Calculated properties

YGa [Pm-3m, #221]; DFT (r2SCAN); shear modulus: 35 GPa; Young's modulus: 90 GPa
MgHg2Cd2Se5 [I-4m2], interstitial Be; a hydrogen-like model (on r²SCAN+rVV10's band mass) (remark: a hydrogen-like estimate); defect's donor level, below the conduction-band bottom: 0.01 eV; defect's deepest level, from the nearer band edge: 0.03 eV
ZnIn17Al18P36 [Pm, #6]; r²SCANh; density: 3.68 g/cm³; energy above competing phases: 28 meV/atom
Nb3NiSi3(113) slab [C2/m, #12], nonmagnetic calculation; DFT-PBEsol; surface energy: 2.13 J/m²
K2ZnBr3Cl [P2_1/m, #11]; hybrid DFT (HSE06); theoretical band gap: 5.06 eV
Ba4Bi2O [I4/mmm, #139]; DD-RSH-CAM; theoretical band gap by DD-RSH-CAM: 1.12 eV
RbGd2CuS4 [Cmcm, #63]; hybrid DFT (HSE06); theoretical band gap: 1.96 eV
TaBe3 [R-3m, #166], nonmagnetic calculation; DFT (r2SCAN); bulk modulus: 170 GPa
MgGa2SiAs4 [I-42m], (102) surface; RPBE; adsorption energy of N by RPBE: 0.78 eV
ScIrGe(112) slab [Pnma, #62]; DFT (r2SCAN); work function: 4.19 eV
Sc2GeTe4 [C2/m], Sb on Te's site; the study of a defect (r²SCAN+rVV10, against HSE06's band edges); defect's formation energy in mid-gap, under the growth that favours it: 1.04 eV; defect's formation energy in mid-gap on its cheapest site, under the growth that favours it: 1.04 eV
TaMnIr2 [P4/mmm, #123]; DFT (r2SCAN); root-mean-square Fermi velocity: 4.36 10⁵ m/s; plasma frequency along a: 3.53 eV; plasma frequency along b: 3.53 eV; plasma frequency along c: 5.15 eV
Nb2InC MAX phase(0001) slab; RPBE; adsorption energy of H by RPBE: -1.02 eV; adsorption energy of N by RPBE: -2.07 eV; adsorption energy of H less that of N by RPBE: 1.05 eV
Co2TaTe2 [Pbam]; r²SCAN+rVV10; density: 9.39 g/cm³; energy above competing phases: 59 meV/atom; cohesive energy: 4.92 eV/atom; states at Fermi level: 0.43 per eV per atom
NbNi [R-3m, #166]; DFT (r2SCAN); bulk modulus: 209 GPa
AgAlS2 [P3m1, #156]; HSE06 with spin-orbit coupling; excess of the least direct gap over the band gap by HSE06 with spin-orbit coupling: 0.07 eV; narrowing of HSE06's band gap by spin-orbit coupling: 0.01 eV